First-principles data

r2SCAN gives Fe_Bi in Cu2InBi2Se2O4 in I4/mmm, No. 139 (on 1 of 8 sublattice sites) (remark: doubtful: it includes the strain energy of another functional's geometry) a substitution energy of 0.30 eV. PBEsol predicts that the (11-20) surface of Ca4N2BrI in R-3m (7.4 Å film) has an ionization energy of 3.32 eV. PBEsol gives the (010) surface of Ca2Ni in Pnma, No. 62 (slab thickness = 9.9 Å) a work function of 2.99 eV. PBEsol gives the (010) surface of HfNb11 in Cmmm, No. 65 (slab thickness = 7.0 Å) a density of states within about 0.2 eV of the Fermi level of 1.383 states/eV per atom.